Simulation summary

Q: What does optB88-vdW give for Mg2Cd2S3Se (Cm)?
A: The me* is 0.19 m0.